First-principles data

A Ba(Sn) center in alpha-SnO (optimal growth conditions for doping, Ba at -3.98 eV and Sn at 0 eV on a chemical-potential scale where the pure elements are 0) was studied in r2SCAN+rVV10 with HSE06 band edges (remark: an unsure finite-size correction; not converged with the cell's size; not checked against measurements), where its formation energy in the 0 charge state with the Fermi level at the valence band maximum equals 1.08 eV and its defect formation energy E^f for a mid-gap Fermi level equals 1.08 eV.

A B(Ga) center in ZB GaAs (optimal growth conditions for doping, B at -0.24 eV and Ga at -0.9 eV on a chemical-potential scale where the pure elements are 0) was studied in r2SCAN with HSE06 band edges (remark: the defect may not keep this charge in a larger cell; not checked against measurements), where its formation energy in the -1 charge state with the Fermi level at the valence band maximum equals 3.17 eV.

H on Si's site in beta-MoSi2 (P6222) (in the growth that favours it most, with chemical potentials relative to the elements of -0.71 eV for H and -0.49 eV for Si) was studied in r2SCAN with HSE06 band edges + a hydrogenic model with r2SCAN's band mass (remark: an unsure finite-size correction; not checked against measurements), where its formation energy in the -1 charge state with the Fermi level at the valence band maximum equals 1.53 eV and its formation energy in the -2 charge state with the Fermi level at the valence band maximum equals 1.54 eV.

A W(Mo) center in 3R-MoS2 (R3m, No. 160) (optimal growth conditions for doping, W at 0 eV and Mo at -0.23 eV on a chemical-potential scale where the pure elements are 0) was studied in r2SCAN+rVV10 with HSE06 band edges (remark: not checked against measurements), where its formation energy in the 0 charge state with the Fermi level at the valence band maximum equals -0.02 eV and its defect formation energy E^f for a mid-gap Fermi level equals -0.02 eV.